H/Co(0001) with 14.3 H atoms nm⁻² adsorbed on the originally clean surface, 0.63 nm² cell
functional: RPBE//r2SCAN+rVV10
remark: r2SCAN+rVV10 missed its lab check on level shifts
work function: 4.82 eV
change in work function from the unmodified surface: -0.01 eV

amorphous InGaO_x (In/Ga = 1/1), O vacancy holding one H (charge 0; as H on metal; the missing O was bonded to 1 In and 2 Ga; nearest metals Ga at 1.8 Å, In at 2.1 Å, Ga at 2.8 Å, In at 3.5 Å and Ga at 3.7 Å)
functional: r2SCAN
remark: not checked against measurements; a learned potential made the glass; it may ionize in a larger cell; this form is never the stable one in HSE06
standard deviation of the whole ESR pattern from In, Ga and H hyperfine splittings: 141.0 mT
standard deviation of the whole ESR pattern from In, Ga and H hyperfine splittings (without the nucleus that adds most): 20.6 mT
participation ratio of the spin (as a share of a cell of about 180 atoms): 0.022

hydroxylated (001) surface of monoclinic HfO2 with 7.6 bridging OH groups per nm², O atom (in C7H12HfNO; bonded to H and Hf, and to Hf of the surface) of the adsorbed product of the step O-Hf(C5H5)(NMe2)2* + H2O → O-Hf(C5H5)(NMe2)(OH)* + HNMe2 (earlier: HfCp(NMe2)3 binds at O-H and loses NMe2 as HNMe2), coverage 0.95 per nm²
functional: r2SCAN ΔSCF on r2SCAN+rVV10 geometries
remark: not checked against measurements; the product may have lower forms
core-level O 1s binding-energy shift (relative to O bonded to 2 H in gaseous H2O): -3.07 eV
initial-state part of the O 1s shift (relative to O bonded to 2 H in gaseous H2O): 0.25 eV
final-state (screening) part of the O 1s shift (relative to O bonded to 2 H in gaseous H2O): -3.32 eV

boron arsenide (BAs) in F-43m, under a constant hydrostatic tension of 2 GPa, in tension along [100], other stresses relaxed, stress and strain counted from the hydrostatic state
functional: r2SCAN
distance between the B-As neighbours that the load stretches most (at 27.5% tensile strain): 2.283 Å
distance between the B-As neighbours that the load stretches most (at 30% tensile strain): 2.304 Å
distance between the B-As neighbours that the load stretches most (at 32.5% tensile strain): 2.326 Å
distance between the B-As neighbours that the load stretches most (at 35% tensile strain): 2.347 Å
distance between the B-As neighbours that the load stretches most (at 37.5% tensile strain): 2.367 Å